- amorphous mixed oxide of indium, gallium and zinc in the atomic proportions 2:1:2, O atom (neighbours Ga at 1.85 Å (which has 3 O), In at 2.09 Å (4 O), In at 2.10 Å (6 O); 2.98 Å from the defect) at an O vacancy (charge +1; the missing O was bonded to 1 In, 1 Ga and 1 Zn; nearest metals Ga at 1.9 Å, Zn at 2.1 Å, Zn at 2.6 Å, In at 3.0 Å and Ga at 3.7 Å): LAK on r2SCAN geometries (remark: not checked against measurements; a learned potential made the glass; this form is never the stable one in HSE06) isotropic ¹⁷O hyperfine coupling -63.3 MHz, principal ¹⁷O hyperfine value (smallest in size) -52.3 MHz, principal ¹⁷O hyperfine value (middle in size) -52.6 MHz, principal ¹⁷O hyperfine value (largest in size) -85.1 MHz
- amorphous indium-gallium oxide (1:1 In:Ga), O atom (bonded to 1 In and 2 Ga at 1.83 to 2.12 Å), defect-free, melt-quenched sample 4: LAK on r2SCAN geometries (remark: such values missed their lab check; a learned potential made the glass) quadrupole coupling C_Q of ¹⁷O 5.63 MHz
- P on Se's site in free-standing monolayer 2H-WSe2: r2SCAN+rVV10 (remark: such values missed their lab check) transition level above valence band (0/-1) 0.47 eV, transition level below conduction band (0/-1) 1.24 eV, transition level relative to the vacuum level (0/-1) -4.88 eV
- process InCl(NH$_{2}$)(g) + e⁻ → In(NH$_{2}$)(g) + Cl⁺(g) + 2e⁻: r2SCAN-D4//ωB97X-D3(BJ) (remark: not checked against measurements) thermochemical threshold energy at 0 K 15.50 eV
- pristine tungsten (110) substrate, C atom (in C3H7Si; bonded to 2 H, C and Si) of reacted Si(nPr)Cl3 (split into C3H7Si (on W) and 3 × Cl (on W)), adsorbate coverage of 0.88 per nm²: r2SCAN on r2SCAN+rVV10 geometries (remark: other products may be lower) Bader charge of C (ground state) -0.70 e, Bader charge of C (with the core hole, counting its charge) -1.34 e, adsorbate's gain of Bader electrons with the core hole (which overstates the charge transfer) 0.84
- amorphous indium-zinc oxide (1:1 In:Zn), Zn atom (bonded to 4 O; 3.76 Å from the defect) at an O vacancy holding one H (charge -1; as H on metal; the missing O was bonded to 3 In and 1 Zn; nearest metals In at 1.7 Å, In at 2.3 Å, In at 2.5 Å, In at 2.5 Å and Zn at 3.5 Å): r2SCAN meta-GGA (remark: not checked against measurements; a learned potential made the glass; it may ionize in a larger cell; metals trap two of the electrons, and in HSE06 such forms are almost never as stable as charge +1; without the cell's charged background, about 0.2 eV higher per unit of positive charge; with the core hole its sign may differ) initial-state Zn 1s binding-energy shift (relative to its element's mean in the defect-free film) 0.73 eV, initial-state Zn 1s binding-energy shift (relative to the same atom without the defect) -0.01 eV
- CH$_{3}$Br(a) → CH$_{3}$(a) + Br(a) on TiN(100)-N/Ti: RPBE//rev-vdW-DF2 (remark: the reactant is unbound in this method, so this means little) activation barrier from the adsorbed reactant 0.37 eV
- NH$_{2}$N* dissociation to NHN* + H* at the (111) surface of iridium: RPBE//rev-vdW-DF2 activation barrier from the adsorbed reactant 0.95 eV
- gaseous Fe(CO)2(NO), name: dicarbonyl(nitrosyl)iron: ωB97M-V//ωB97X-D3(BJ) (remark: not checked against measurements; spin-contaminated; a ground state's spin is unsure) adiabatic electron affinity 1.66 eV
- an O vacancy with added N near the interface of amorphous SiO2 on amorphous InGaZnO4 (model 2), 1.7 Å into the amorphous SiO2 from interface 1: HSE06 hybrid DFT (remark: one site in one model; this method missed its lab check) isotropic N-14 hyperfine coupling of the atom with the most spin (charge state +2) 36.1 MHz
- amorphous Al2O3 with 7.2 OH per nm², MoO2Cl2 adsorbed on a full inhibitor layer of butylphosphonic acid (bound by BuPO3H2 + OH* → PC4H10O3* + H2O; 5.4 per nm²), 1.11 nm² cell, gas at 10 Pa: transition-state theory on ωB97M-V//r2SCAN+rVV10 (remark: not checked against measurements; one patch of a glass that a learned potential made; the reference layer relaxed to a lower form; the slab has a lower form; with estimated vibrations) log10 of the equilibrium fractional coverage by the intact molecule, ignoring reactions (400 °C) -9.5
- 3C-silicon carbide, substitutional Ta on the C site, charge state +3, Ta relaxed off-center, resembling an interstitial–vacancy pair, free-carrier scattering neglected: HSE06 (partly with r2SCAN force constants) + T-matrix and Boltzmann transport (remark: the same calculation in r2SCAN missed its lab check on dopants that give free carriers; the defect's scattering is probably a little low; may not be converged in the phonon mesh) lattice thermal conductivity at 300 K (1e17 defects/cm³) 532 W/(m K), lattice thermal conductivity at 300 K (1e18 defects/cm³) 478 W/(m K), lattice thermal conductivity at 300 K (1e19 defects/cm³) 311 W/(m K), lattice thermal conductivity at 300 K (1e20 defects/cm³) 115 W/(m K)